Calculated properties

tetragonal In2Sn2BiSb [P-4m2]; r2SCAN+rVV10+SOC (remark: doubtful: the cell and its end members may not have kept one structure); energy of mixing from InSnBi and InSnSb in the F-43m structure: -3.299 meV/atom